Simulation summary

We ran r²SCAN on HSE06 geometries on Ca on Ga's site next to interstitial F in wurtzite GaN (P63mc) (charge -1, spin 1/2, about C1 symmetry, nucleus: Ga with 4 N at 1.95 to 2.04 Å and 1 F at 2.00 Å, 2.04 Å from the atom with the most spin) and found that its ⁶⁹Ga quadrupole coupling constant is 22.5 MHz and its atomic spin population (Voronoi partitioning) is -0.006 electrons.